Relaxed structures from a DFT study of a Mo vacancy near the interface of amorphous HfO2 on monolayer MoS2

They can include metastable forms and reference structures, such as a clean host or a free molecule. Learned potentials proposed many of the starting structures, and made any amorphous part.

A periodic cell (H8Hf46Mo15O96S32, charge +1, net moment 1 μB), relaxed in r2SCAN+rVV10:
197
Lattice="12.6898 0 0 0 10.9897 0 0 0 19.6023" pbc="T T T"
S 4.463 1.318 1.595
S 7.644 1.341 1.575
S 2.858 3.985 1.551
S 12.374 4.015 1.57
S 6.04 4.076 1.558
S 9.236 4.07 1.594
S 7.625 6.841 1.555
S 4.449 6.862 1.554
S 10.773 6.863 1.564
S 2.999 9.62 1.561
S 6.108 9.614 1.578
S 9.257 9.597 1.634
S 1.27 1.257 1.683
S 10.809 1.325 1.661
S 1.28 6.904 1.708
S 12.524 9.554 1.986
Mo 6.067 0.434 3.148
Mo 4.468 3.157 3.132
Mo 7.624 3.176 3.124
Mo 2.942 5.799 3.07
Mo 6.039 5.924 3.103
Mo 9.198 5.926 3.123
Mo 12.283 5.852 3.081
Mo 4.51 8.719 3.097
Mo 7.627 8.662 3.138
Mo 2.932 0.415 3.211
Mo 9.192 0.436 3.179
Mo 1.279 3.157 3.184
Mo 10.802 3.17 3.187
Mo 10.769 8.648 3.228
Mo 12.323 0.443 3.283
S 1.305 7.415 3.692
S 4.433 6.854 4.642
S 4.509 1.371 4.72
S 7.606 1.371 4.72
S 2.89 4.09 4.713
S 6.046 4.108 4.67
S 9.182 4.114 4.695
S 12.399 4.129 4.719
S 7.604 6.826 4.674
S 10.777 6.791 4.699
S 2.977 9.634 4.694
S 6.063 9.587 4.707
S 9.164 9.552 4.694
S 1.296 1.321 4.753
S 10.711 1.37 4.779
S 12.36 9.635 4.952
O 11.922 10.015 6.447
H 9.315 10.132 6.588
H 11.201 7.352 6.914
H 8.821 3.666 7.125
O 2.495 2.129 7.247
O 12.061 2.283 7.311
O 12.065 7.391 7.345
O 9.414 10.748 7.336
H 6.235 5.487 7.423
Hf 10.331 1.562 7.549
O 1.506 4.761 7.604
O 6.695 6.332 7.565
O 3.579 6.626 7.646
O 8.778 2.951 7.79
O 5.277 3.923 7.787
O 4.29 9.833 7.804
O 1.855 9.837 7.881
O 5.147 1.126 8.249
Hf 3.083 0.555 8.29
Hf 3.526 4.722 8.265
Hf 12.682 9.174 8.312
Hf 0.994 2.843 8.35
O 10.978 4.823 8.365
O 7.589 9.013 8.464
Hf 6.514 2.632 8.643
Hf 0.022 5.773 8.57
Hf 3.235 8.265 8.587
Hf 5.985 10.237 8.807
O 1.208 7.58 8.95
O 7.535 0.716 9.133
O 10.482 0.813 9.345
O 1.051 1.096 9.265
Hf 7.206 7.059 9.268
O 10.755 8.908 9.335
O 9.145 6.469 9.425
Hf 9.126 10.078 9.369
O 5.293 8.122 9.541
O 2.921 3.199 9.583
O 7.452 4.469 9.578
Hf 9.568 4.451 9.741
O 0.549 4.248 9.908
O 3.713 5.529 10.153
O 3.18 0.183 10.28
O 0.446 9.719 10.271
O 12.202 6.571 10.433
O 5.94 2.56 10.517
O 11.113 3.233 10.643
O 3.017 8.275 10.688
O 5.831 10.616 10.738
O 8.488 8.581 10.831
O 8.581 2.686 10.944
Hf 10.239 7.399 10.952
O 6.484 6.277 11.104
Hf 1.175 0.518 11.167
Hf 0.87 7.986 11.159
Hf 10.346 1.575 11.318
Hf 4.589 7 11.268
O 8.907 10.973 11.259
Hf 7.139 1.106 11.399
O 10.27 5.401 11.425
Hf 2.953 3.991 11.456
Hf 6.816 4.201 11.572
Hf 12.222 4.705 11.68
Hf 4.071 10.246 11.838
O 1.53 5.428 11.955
O 1.805 2.292 12.086
O 11.659 8.321 12.114
O 12.06 0.749 12.167
O 4.887 4.261 12.291
O 2.092 10.238 12.447
O 5.215 8.639 12.451
Hf 8.285 9.33 12.754
O 4.567 0.68 13.016
O 6.899 2.461 13.007
O 8.207 4.712 13.008
O 9.311 7.431 12.978
O 1.513 7.902 13.01
O 3.772 6.581 13.123
O 7.159 10.917 13.143
O 9.834 1.73 13.273
O 12.335 3.587 13.376
O 9.973 9.871 13.513
O 12.207 6.167 13.613
O 2.804 4.042 13.682
Hf 1.816 6.097 13.982
Hf 11.21 0.39 14.144
Hf 1.358 2.609 14.142
Hf 11.085 7.971 14.071
O 6.042 5.986 14.181
Hf 8.566 3.057 14.279
Hf 5.054 7.788 14.312
Hf 5.932 0.923 14.436
Hf 8.079 6.323 14.381
O 7.21 8.35 14.36
Hf 1.632 9.474 14.367
Hf 4.662 4.502 14.462
O 12.28 9.621 14.538
O 1.738 0.56 14.645
O 3.585 9.136 14.819
O 4.82 2.528 15.127
O 10.019 6.197 15.118
Hf 11.594 4.811 15.169
O 12.476 1.781 15.345
O 0.963 4.604 15.321
O 10.217 3.297 15.45
O 1.393 7.562 15.358
O 7.554 1.82 15.518
O 7.836 4.566 15.493
O 3.454 5.858 15.473
O 5.743 10.334 15.639
O 10.207 0.57 15.803
O 9.97 8.741 15.863
O 2.289 2.623 16.1
O 5.271 7.836 16.339
O 12.011 6.605 16.366
O 7.885 6.973 16.46
O 5.317 4.541 16.586
Hf 7.103 8.931 16.585
O 1.668 9.703 16.624
Hf 1.307 0.747 16.708
Hf 3.922 9.542 16.837
Hf 11.254 2.122 17.04
Hf 4.26 2.486 17.093
Hf 10.198 7.146 17.106
O 8.11 10.56 17.137
O 11.855 4.129 17.153
Hf 0.849 7.767 17.233
O 3.372 0.559 17.276
Hf 1.25 4.022 17.291
Hf 7.235 5.106 17.322
O 12.102 0.15 17.398
Hf 3.835 6.024 17.448
Hf 10.29 10.217 17.353
Hf 7.776 1.582 17.496
O 3.088 7.942 17.777
O 5.832 1.603 17.907
O 1.629 5.965 17.881
O 11.642 8.488 17.933
O 0.569 2.248 17.999
O 3.275 4.039 18.035
O 7.867 3.467 18.116
O 5.679 9.468 18.125
O 9.778 1.295 18.191
O 9.194 5.693 18.221
O 8.995 8.553 18.25
O 5.706 6.121 18.498
H 5.862 10.321 18.548
H 9.564 4.915 18.654
H 5.87 6.878 19.074
H 8.896 8.419 19.2

A periodic cell (H8Hf46Mo15O96S32, charge -1, net moment 1 μB), relaxed in r2SCAN+rVV10:
197
Lattice="12.6898 0 0 0 10.9897 0 0 0 19.6023" pbc="T T T"
S 10.942 6.916 1.444
S 12.342 9.783 1.365
S 7.637 1.429 1.52
S 10.847 1.454 1.522
S 12.49 4.077 1.516
S 6.095 4.166 1.531
S 9.299 4.166 1.503
S 1.396 6.784 1.52
S 7.688 6.93 1.492
S 9.212 9.728 1.476
S 1.401 1.334 1.564
S 4.478 1.363 1.607
S 2.972 4.108 1.589
S 4.466 6.967 1.612
S 6.019 9.668 1.597
S 2.298 9.275 2.832
Mo 10.886 8.818 2.937
Mo 12.538 5.939 3.013
Mo 9.314 6.022 3.014
Mo 6.094 0.499 3.141
Mo 9.247 0.533 3.053
Mo 12.42 0.512 3.061
Mo 1.367 3.189 3.118
Mo 4.563 3.222 3.136
Mo 7.703 3.272 3.064
Mo 10.862 3.259 3.083
Mo 6.127 6.005 3.084
Mo 7.684 8.756 3.062
Mo 2.956 5.92 3.154
Mo 2.943 0.559 3.25
Mo 4.604 8.721 3.253
S 10.943 6.962 4.5
S 9.309 9.646 4.534
S 12.445 9.626 4.451
S 10.819 1.425 4.632
S 7.703 1.456 4.645
S 6.161 4.189 4.647
S 9.293 4.223 4.614
S 12.46 4.162 4.625
S 1.385 6.779 4.644
S 7.753 6.923 4.599
S 1.273 1.392 4.698
S 2.97 4.095 4.695
S 4.567 6.846 4.711
S 2.926 9.626 4.745
S 6.201 9.665 4.739
S 4.567 1.445 4.754
H 9.003 10.104 6.647
H 11.383 7.451 6.78
H 8.984 3.399 7.127
O 2.481 2.046 7.234
O 12.163 7.518 7.348
O 11.896 10.668 7.251
O 9.136 10.765 7.338
O 12.04 2.578 7.35
H 6.274 5.426 7.398
Hf 10.705 1.188 7.499
O 6.679 6.298 7.544
O 1.577 4.754 7.614
O 3.625 6.615 7.636
O 5.311 3.864 7.778
O 4.29 9.791 7.791
O 8.919 2.816 7.904
O 1.894 9.782 7.959
Hf 3.086 0.523 8.319
O 5.151 1.084 8.259
Hf 1.017 2.852 8.342
Hf 3.576 4.716 8.255
O 11.006 4.983 8.339
Hf 12.644 9.289 8.382
Hf 0.087 5.825 8.544
O 7.546 8.964 8.468
Hf 6.58 2.586 8.639
Hf 3.237 8.219 8.63
Hf 5.962 10.201 8.83
O 1.285 7.507 9.062
O 7.482 0.663 9.23
Hf 7.186 7.033 9.248
O 1.032 1.106 9.294
O 10.44 0.719 9.41
O 9.095 6.422 9.41
O 10.695 8.843 9.399
Hf 9.087 10.052 9.382
O 7.456 4.4 9.548
O 2.97 3.188 9.579
Hf 9.593 4.39 9.592
O 5.278 8.085 9.564
O 0.578 4.256 9.899
O 3.687 5.545 10.147
O 3.156 0.17 10.318
O 0.427 9.7 10.345
O 12.175 6.541 10.43
O 5.938 2.53 10.508
O 11.109 3.184 10.568
O 3.044 8.287 10.761
O 8.427 8.529 10.837
O 5.775 10.565 10.767
Hf 10.199 7.346 10.924
O 8.546 2.642 10.99
O 6.484 6.219 11.085
Hf 1.151 0.511 11.185
Hf 0.859 7.932 11.166
Hf 10.299 1.556 11.296
Hf 4.602 6.962 11.29
O 8.864 10.921 11.296
Hf 7.093 1.055 11.41
Hf 2.924 3.995 11.431
O 10.241 5.332 11.367
Hf 6.831 4.154 11.543
Hf 12.186 4.671 11.621
Hf 4.026 10.177 11.852
O 1.497 5.433 11.958
O 1.778 2.295 12.083
O 11.626 8.258 12.117
O 12.032 0.752 12.184
O 4.871 4.248 12.266
O 5.232 8.594 12.479
O 2.06 10.235 12.482
Hf 8.248 9.289 12.749
O 4.528 0.614 13.048
O 6.852 2.427 13.025
O 8.189 4.673 13.02
O 9.271 7.387 12.978
O 1.498 7.882 13.026
O 3.748 6.55 13.128
O 7.127 10.874 13.169
O 9.798 1.691 13.281
O 12.303 3.578 13.354
O 9.943 9.828 13.508
O 12.188 6.153 13.642
O 2.777 4.024 13.671
Hf 1.782 6.073 13.982
Hf 11.169 0.356 14.129
Hf 1.318 2.594 14.129
Hf 11.049 7.939 14.051
O 6.02 5.953 14.174
Hf 8.532 3.015 14.273
Hf 5.025 7.746 14.329
Hf 5.897 0.883 14.442
Hf 4.636 4.469 14.436
Hf 8.053 6.283 14.384
O 7.185 8.313 14.386
Hf 1.597 9.449 14.377
O 12.247 9.587 14.535
O 1.706 0.537 14.654
O 3.554 9.095 14.825
O 4.787 2.502 15.12
O 9.996 6.167 15.122
Hf 11.567 4.778 15.163
O 12.439 1.76 15.328
O 0.937 4.561 15.311
O 10.185 3.269 15.447
O 1.356 7.534 15.372
O 7.524 1.786 15.53
O 7.806 4.526 15.498
O 3.44 5.839 15.461
O 5.709 10.294 15.652
O 10.176 0.53 15.8
O 9.92 8.708 15.863
O 2.261 2.593 16.093
O 11.988 6.543 16.404
O 5.245 7.796 16.358
O 7.849 6.925 16.461
O 5.285 4.509 16.576
Hf 7.083 8.887 16.593
O 1.639 9.675 16.63
Hf 1.277 0.718 16.702
Hf 3.899 9.514 16.835
Hf 11.223 2.086 17.026
Hf 4.231 2.461 17.084
O 11.833 4.083 17.145
Hf 10.171 7.111 17.098
O 8.078 10.526 17.149
Hf 0.822 7.732 17.243
O 3.342 0.528 17.279
Hf 1.225 3.982 17.283
Hf 7.199 5.068 17.324
O 12.073 0.12 17.376
Hf 3.801 5.995 17.441
Hf 10.262 10.182 17.356
Hf 7.744 1.548 17.503
O 1.632 5.925 17.811
O 3.063 7.923 17.791
O 5.795 1.569 17.902
O 11.601 8.47 17.9
O 0.541 2.208 17.994
O 3.247 3.999 18.032
O 7.829 3.432 18.123
O 5.65 9.446 18.13
O 9.747 1.27 18.176
O 9.164 5.656 18.205
O 8.945 8.504 18.235
O 5.66 6.061 18.509
H 5.84 10.306 18.534
H 9.534 4.899 18.675
H 5.806 6.737 19.183
H 8.816 8.335 19.174

A periodic cell (H8Hf46Mo15O96S32, charge -2, net moment 2 μB), relaxed in r2SCAN+rVV10:
197
Lattice="12.6898 0 0 0 10.9897 0 0 0 19.6023" pbc="T T T"
S 10.937 6.907 1.426
S 12.385 9.776 1.363
S 7.663 1.444 1.508
S 10.867 1.459 1.517
S 12.508 4.09 1.501
S 6.107 4.184 1.523
S 9.315 4.171 1.495
S 1.408 6.806 1.489
S 7.695 6.947 1.481
S 9.25 9.734 1.464
S 1.422 1.321 1.573
S 4.514 1.384 1.588
S 2.977 4.109 1.576
S 4.466 7.001 1.601
S 6.051 9.7 1.581
Mo 10.903 8.784 2.926
S 2.324 9.298 2.854
Mo 9.27 0.546 3.045
Mo 9.317 6.028 3.006
Mo 12.519 5.957 3.003
Mo 7.707 8.777 3.05
Mo 6.126 0.524 3.134
Mo 12.415 0.496 3.06
Mo 1.378 3.195 3.108
Mo 4.577 3.24 3.126
Mo 7.717 3.287 3.054
Mo 10.882 3.266 3.075
Mo 2.941 5.933 3.122
Mo 6.13 6.025 3.069
Mo 3.013 0.57 3.244
Mo 4.634 8.767 3.24
S 10.934 6.96 4.501
S 9.344 9.65 4.521
S 12.475 9.632 4.458
S 10.833 1.431 4.631
S 7.729 1.474 4.638
S 6.172 4.214 4.634
S 9.306 4.229 4.604
S 12.477 4.176 4.614
S 1.384 6.829 4.607
S 7.754 6.94 4.584
S 1.289 1.379 4.672
S 2.972 4.116 4.679
S 4.555 6.87 4.68
S 6.236 9.688 4.733
S 4.605 1.475 4.755
S 2.979 9.658 4.76
H 9.006 10.105 6.622
H 11.462 7.45 6.693
H 8.957 3.396 7.117
O 2.485 2.053 7.255
O 12.176 7.515 7.346
O 9.136 10.747 7.336
O 11.903 10.681 7.277
O 12.024 2.584 7.381
H 6.269 5.43 7.372
Hf 10.695 1.188 7.473
O 1.569 4.75 7.624
O 6.671 6.295 7.553
O 3.627 6.606 7.648
O 5.307 3.857 7.784
O 4.286 9.785 7.803
O 8.899 2.823 7.903
O 1.891 9.776 7.974
Hf 3.569 4.707 8.248
Hf 3.081 0.519 8.322
O 5.146 1.079 8.268
Hf 1.012 2.849 8.349
O 11.001 4.981 8.349
Hf 12.642 9.284 8.38
Hf 0.081 5.824 8.54
O 7.54 8.957 8.475
Hf 6.576 2.582 8.636
Hf 3.234 8.211 8.634
Hf 5.958 10.197 8.83
O 1.285 7.496 9.075
O 7.477 0.656 9.229
O 1.033 1.103 9.303
Hf 7.179 7.026 9.251
O 10.417 0.728 9.398
O 9.089 6.416 9.414
O 10.693 8.84 9.405
Hf 9.085 10.049 9.373
O 2.969 3.188 9.591
O 7.448 4.399 9.556
Hf 9.585 4.385 9.592
O 5.274 8.078 9.571
O 0.578 4.253 9.91
O 3.679 5.545 10.148
O 3.155 0.168 10.324
O 0.425 9.693 10.35
O 12.166 6.539 10.429
O 5.937 2.524 10.509
O 11.104 3.183 10.572
O 3.041 8.287 10.767
O 8.423 8.524 10.84
O 5.773 10.557 10.77
Hf 10.193 7.343 10.925
O 8.541 2.637 10.988
O 6.48 6.215 11.092
Hf 1.149 0.505 11.189
Hf 0.854 7.925 11.169
Hf 10.293 1.549 11.288
Hf 4.598 6.955 11.292
O 8.858 10.915 11.295
Hf 7.09 1.05 11.409
Hf 2.912 4 11.432
O 10.234 5.329 11.37
Hf 6.824 4.148 11.546
Hf 12.178 4.67 11.622
Hf 4.021 10.171 11.853
O 1.485 5.441 11.963
O 1.772 2.292 12.088
O 11.62 8.251 12.12
O 12.025 0.747 12.18
O 4.862 4.241 12.266
O 5.228 8.589 12.483
O 2.058 10.232 12.488
Hf 8.239 9.282 12.75
O 6.847 2.421 13.026
O 8.184 4.666 13.021
O 9.264 7.382 12.981
O 1.493 7.882 13.032
O 4.525 0.604 13.052
O 3.739 6.545 13.126
O 7.124 10.871 13.172
O 9.79 1.687 13.277
O 12.298 3.58 13.356
O 9.934 9.824 13.506
O 2.766 4.026 13.675
O 12.182 6.155 13.654
Hf 1.773 6.074 13.99
Hf 11.159 0.355 14.128
Hf 1.309 2.593 14.132
Hf 11.039 7.938 14.057
O 6.014 5.947 14.167
Hf 8.524 3.009 14.278
Hf 5.017 7.738 14.333
Hf 5.893 0.877 14.447
Hf 4.628 4.468 14.437
Hf 8.047 6.278 14.387
O 7.178 8.306 14.387
Hf 1.589 9.447 14.383
O 12.239 9.587 14.53
O 1.698 0.535 14.655
O 3.546 9.088 14.828
O 4.776 2.496 15.114
O 9.99 6.164 15.126
Hf 11.56 4.777 15.171
O 12.429 1.757 15.323
O 0.93 4.559 15.317
O 10.179 3.265 15.444
O 1.338 7.534 15.379
O 7.517 1.78 15.536
O 7.797 4.521 15.498
O 3.438 5.848 15.457
O 5.701 10.288 15.655
O 10.167 0.524 15.797
O 9.915 8.701 15.862
O 2.249 2.59 16.093
O 11.98 6.532 16.422
O 5.24 7.789 16.356
O 7.842 6.916 16.459
O 5.277 4.507 16.562
Hf 7.078 8.875 16.604
O 1.631 9.673 16.632
Hf 1.269 0.714 16.704
Hf 3.895 9.512 16.839
Hf 11.215 2.079 17.028
Hf 4.222 2.46 17.081
O 11.825 4.075 17.145
Hf 10.163 7.108 17.107
O 8.07 10.521 17.138
O 3.335 0.525 17.272
Hf 1.216 3.977 17.291
Hf 7.194 5.062 17.33
Hf 0.815 7.73 17.256
O 12.065 0.115 17.366
Hf 3.794 5.994 17.445
Hf 10.252 10.179 17.362
Hf 7.732 1.538 17.514
O 1.631 5.921 17.797
O 3.053 7.921 17.783
O 5.783 1.573 17.892
O 11.588 8.473 17.896
O 0.53 2.199 17.989
O 3.24 3.997 18.023
O 7.828 3.423 18.112
O 5.643 9.418 18.13
O 9.74 1.259 18.17
O 9.153 5.649 18.199
O 8.925 8.5 18.227
O 5.652 6.042 18.503
H 5.837 10.234 18.613
H 9.513 4.926 18.73
H 8.795 8.364 19.174
H 5.769 6.62 19.27

A periodic cell (H8Hf46Mo15O96S32, charge -2, net moment 2 μB), relaxed in r2SCAN+rVV10:
197
Lattice="12.6898 0 0 0 10.9897 0 0 0 19.6023" pbc="T T T"
S 9.341 9.766 1.444
S 12.44 9.78 1.356
S 1.453 1.448 1.521
S 4.614 1.512 1.515
S 7.756 1.508 1.455
S 10.94 1.509 1.491
S 6.166 4.234 1.512
S 9.394 4.213 1.496
S 12.588 4.21 1.54
S 11.051 6.943 1.48
S 7.762 6.968 1.462
S 3.117 9.773 1.482
S 6.192 9.757 1.512
S 2.997 4.237 1.599
S 4.489 7.006 1.585
S 1.444 7.692 2.842
Mo 12.501 0.521 3.006
Mo 9.333 0.587 3.013
Mo 7.781 3.326 3.035
Mo 9.372 6.063 3.013
Mo 7.777 8.816 3.008
Mo 10.944 8.836 2.963
Mo 3.062 0.546 3.06
Mo 6.213 0.589 3.056
Mo 1.433 3.263 3.128
Mo 4.625 3.3 3.107
Mo 10.952 3.297 3.083
Mo 6.185 6.075 3.054
Mo 4.642 8.866 3.098
Mo 12.52 5.944 3.164
Mo 3.058 5.96 3.227
S 9.366 9.71 4.513
S 12.53 9.667 4.453
S 1.403 1.356 4.591
S 10.905 1.438 4.607
S 4.637 1.463 4.637
S 7.784 1.51 4.604
S 6.227 4.251 4.615
S 9.356 4.252 4.598
S 7.796 6.988 4.571
S 10.918 7.013 4.564
S 3.097 9.733 4.619
S 6.26 9.747 4.622
S 3.06 4.124 4.742
S 12.508 4.141 4.701
S 1.427 6.905 4.731
S 4.656 7.01 4.663
H 8.977 10.096 6.627
H 11.425 7.405 6.751
H 8.946 3.38 7.128
O 2.461 2.008 7.246
O 11.889 10.64 7.292
O 9.118 10.732 7.341
O 12.02 2.555 7.395
H 6.269 5.408 7.365
O 12.179 7.468 7.359
Hf 10.693 1.157 7.478
O 1.54 4.728 7.616
O 6.661 6.277 7.55
O 3.595 6.586 7.593
O 5.298 3.838 7.769
O 4.277 9.737 7.848
O 8.883 2.805 7.913
O 1.879 9.717 7.992
Hf 3.559 4.694 8.214
Hf 3.063 0.458 8.297
O 5.132 1.049 8.252
Hf 1.016 2.812 8.351
O 10.994 4.943 8.377
Hf 12.634 9.247 8.401
O 7.523 8.936 8.481
Hf 6.554 2.558 8.634
Hf 0.067 5.786 8.571
Hf 3.231 8.157 8.653
Hf 5.948 10.179 8.839
O 1.277 7.45 9.098
O 7.463 0.644 9.234
O 1.015 1.067 9.301
Hf 7.157 7.005 9.255
O 10.405 0.709 9.402
O 9.071 6.39 9.422
O 10.673 8.814 9.408
Hf 9.07 10.03 9.379
O 2.967 3.179 9.561
O 7.419 4.382 9.558
Hf 9.557 4.359 9.61
O 5.253 8.023 9.59
O 0.613 4.224 9.956
O 3.629 5.561 10.103
O 3.138 0.138 10.308
O 12.133 6.512 10.439
O 0.415 9.656 10.366
O 5.911 2.505 10.507
O 11.095 3.168 10.581
O 3.028 8.252 10.8
O 8.405 8.512 10.843
O 5.766 10.538 10.776
Hf 10.166 7.323 10.935
O 8.527 2.626 10.988
O 6.476 6.201 11.103
Hf 1.132 0.479 11.192
Hf 0.841 7.879 11.188
Hf 10.279 1.533 11.292
Hf 4.578 6.891 11.325
O 8.841 10.902 11.297
Hf 7.072 1.04 11.412
Hf 2.825 4.006 11.387
O 10.204 5.306 11.389
Hf 6.784 4.137 11.542
Hf 12.146 4.659 11.638
Hf 4.001 10.133 11.834
O 1.454 5.491 11.958
O 1.741 2.283 12.076
O 11.596 8.229 12.126
O 12.007 0.729 12.184
O 4.802 4.31 12.217
O 5.223 8.564 12.47
O 2.05 10.23 12.499
Hf 8.218 9.276 12.753
O 6.802 2.421 13.019
O 8.144 4.657 13.019
O 9.239 7.372 12.985
O 4.506 0.56 13.05
O 1.46 7.887 13.054
O 3.711 6.558 13.184
O 7.113 10.873 13.182
O 9.768 1.677 13.277
O 12.276 3.572 13.361
O 9.916 9.812 13.508
O 2.723 4.029 13.646
O 12.153 6.141 13.656
Hf 1.739 6.072 14.005
Hf 11.137 0.345 14.135
Hf 1.287 2.586 14.133
Hf 11.016 7.931 14.062
O 5.979 5.952 14.178
Hf 8.492 2.998 14.272
Hf 5.012 7.769 14.34
Hf 5.856 0.865 14.448
Hf 4.58 4.482 14.429
Hf 8.017 6.267 14.384
O 7.164 8.303 14.392
Hf 1.571 9.449 14.394
O 12.217 9.579 14.542
O 1.673 0.535 14.66
O 3.522 9.088 14.85
O 4.74 2.501 15.09
O 9.96 6.157 15.128
Hf 11.526 4.769 15.175
O 12.402 1.753 15.325
O 0.894 4.557 15.325
O 10.147 3.256 15.441
O 1.322 7.528 15.393
O 7.489 1.77 15.528
O 7.771 4.511 15.493
O 3.364 5.782 15.496
O 5.681 10.268 15.658
O 10.143 0.516 15.801
O 9.881 8.699 15.869
O 2.22 2.597 16.092
O 11.95 6.538 16.412
O 5.213 7.774 16.36
O 7.816 6.903 16.459
O 5.25 4.496 16.562
Hf 7.06 8.865 16.617
O 1.605 9.673 16.646
Hf 1.247 0.716 16.71
Hf 3.871 9.506 16.865
Hf 11.186 2.075 17.029
Hf 4.194 2.471 17.067
Hf 10.131 7.104 17.105
O 8.046 10.515 17.146
O 11.787 4.077 17.15
O 3.314 0.529 17.256
Hf 1.182 3.986 17.299
Hf 7.17 5.05 17.325
Hf 0.781 7.73 17.259
O 12.04 0.114 17.373
Hf 10.226 10.177 17.373
Hf 7.704 1.53 17.509
Hf 3.766 5.983 17.461
O 3.018 7.902 17.778
O 5.756 1.587 17.868
O 1.57 5.925 17.876
O 11.555 8.467 17.904
O 0.501 2.206 17.988
O 3.205 3.996 18.032
O 7.82 3.416 18.105
O 5.624 9.371 18.138
O 9.716 1.25 18.172
O 9.127 5.648 18.204
O 8.887 8.491 18.232
O 5.631 6.029 18.501
H 9.491 4.921 18.726
H 5.813 10.116 18.724
H 8.746 8.312 19.17
H 5.748 6.622 19.256
